DFT results

With ωB97M-V//ωB97X-D3(BJ), we obtain for the reaction of TiF4 with HCOOH to form Ti(HCOO)F3 and HF in the gas phase an Eckart tunneling correction factor for the highest transition state at 100 °C of 1, an Eckart tunneling correction factor for the highest transition state at 200 °C of 1, an Eckart tunneling correction factor for the highest transition state at 300 °C of 1 and an Eckart tunneling correction factor for the highest transition state at 400 °C of 1.
Calculations on the gas-phase protolysis TaF5 + HCl → TaClF4 + HF with ωB97M-V//ωB97X-D3(BJ) yield an Eckart tunneling correction factor for the highest transition state at 100 °C of 1, an Eckart tunneling correction factor for the highest transition state at 200 °C of 1, an Eckart tunneling correction factor for the highest transition state at 300 °C of 1 and an Eckart tunneling correction factor for the highest transition state at 400 °C of 1.
Calculations on the gas-phase ligand exchange Rh(C2H4)2Cp + AlCl3 → Rh(C2H4)2Cl + AlCpCl2 with ωB97M-V//ωB97X-D3(BJ) yield an Eckart tunneling correction factor for the highest transition state at 100 °C of 1, an Eckart tunneling correction factor for the highest transition state at 200 °C of 1, an Eckart tunneling correction factor for the highest transition state at 300 °C of 1 and an Eckart tunneling correction factor for the highest transition state at 400 °C of 1.
With ωB97M-V//ωB97X-D3(BJ), we obtain for the gas-phase reaction NH3 + Si(OCH3)(OSiH3)3 → CH3OH + Si(NH2)(OSiH3)3 (second reactant: a molecular model of a methoxy group; surface modeled: silica) an Eckart tunneling correction factor for the highest transition state at 100 °C of 1, an Eckart tunneling correction factor for the highest transition state at 200 °C of 1, an Eckart tunneling correction factor for the highest transition state at 300 °C of 1 and an Eckart tunneling correction factor for the highest transition state at 400 °C of 1.
With ωB97M-V//ωB97X-D3(BJ), we obtain for the bimolecular gas-phase abstraction step CH3 + InCl3 → CH3Cl + InCl2 an Eckart tunneling correction factor for the highest transition state at 100 °C of 1.2, an Eckart tunneling correction factor for the highest transition state at 200 °C of 1.1, an Eckart tunneling correction factor for the highest transition state at 300 °C of 1.1 and an Eckart tunneling correction factor for the highest transition state at 400 °C of 1.1.
Calculations on the gas-phase ligand exchange MoOF4 + AlH3 → MoH(O)F3 + AlH2F with ωB97M-V//ωB97X-D3(BJ) yield an Eckart tunneling correction factor for the highest transition state at 100 °C of 1, an Eckart tunneling correction factor for the highest transition state at 200 °C of 1, an Eckart tunneling correction factor for the highest transition state at 300 °C of 1 and an Eckart tunneling correction factor for the highest transition state at 400 °C of 1.
Calculations on the gas-phase reaction between VOCl3 and SiH4 yielding the addition product VH(SiH3O)Cl3 with ωB97M-V//ωB97X-D3(BJ) yield an Eckart tunneling correction factor for the highest transition state at 100 °C of 1.2, an Eckart tunneling correction factor for the highest transition state at 200 °C of 1.1, an Eckart tunneling correction factor for the highest transition state at 300 °C of 1.1 and an Eckart tunneling correction factor for the highest transition state at 400 °C of 1.
Calculations on the gas-phase abstraction Ru(cymene)(chd) + H → Ru(cyclo[C(CH(CH2)(CH3))CHCHC(CH3)CHCH])(chd) + H2 (chd: 1,3-cyclohexadiene, cymene: p-cymene) with ωB97M-V//ωB97X-D3(BJ) yield an Eckart tunneling correction factor for the highest transition state at 100 °C of 3.9, an Eckart tunneling correction factor for the highest transition state at 200 °C of 2.2, an Eckart tunneling correction factor for the highest transition state at 300 °C of 1.7 and an Eckart tunneling correction factor for the highest transition state at 400 °C of 1.5.
With ωB97M-V//ωB97X-D3(BJ), we obtain for the gas-phase abstraction Ru(dmpd)2 + CH3 → Ru(CH3C(CH2)CHC(CH2)CH2)(dmpd) + CH4 (dmpd: 2,4-dimethylpentadienyl) an Eckart tunneling correction factor for the highest transition state at 100 °C of 9.2, an Eckart tunneling correction factor for the highest transition state at 200 °C of 3.6, an Eckart tunneling correction factor for the highest transition state at 300 °C of 2.4 and an Eckart tunneling correction factor for the highest transition state at 400 °C of 1.9.
With ωB97M-V//ωB97X-D3(BJ), we obtain for the gas-phase abstraction MoOCl3 + H → MoOCl2 + HCl an Eckart tunneling correction factor for the highest transition state at 100 °C of 2.4, an Eckart tunneling correction factor for the highest transition state at 200 °C of 1.7, an Eckart tunneling correction factor for the highest transition state at 300 °C of 1.4 and an Eckart tunneling correction factor for the highest transition state at 400 °C of 1.3.
Calculations on the gas-phase protolysis MoOF4 + HN(CH3)2 → MoO(N(CH3)2)F3 + HF with ωB97M-V//ωB97X-D3(BJ) yield an Eckart tunneling correction factor for the highest transition state at 100 °C of 1, an Eckart tunneling correction factor for the highest transition state at 200 °C of 1, an Eckart tunneling correction factor for the highest transition state at 300 °C of 1 and an Eckart tunneling correction factor for the highest transition state at 400 °C of 1.
With ωB97M-V//ωB97X-D3(BJ), we obtain for the gas-phase ligand exchange MoHCp(CO)3 + AlH3 → MoH2(CO)3 + AlH2Cp an Eckart tunneling correction factor for the highest transition state at 100 °C of 1, an Eckart tunneling correction factor for the highest transition state at 200 °C of 1, an Eckart tunneling correction factor for the highest transition state at 300 °C of 1 and an Eckart tunneling correction factor for the highest transition state at 400 °C of 1.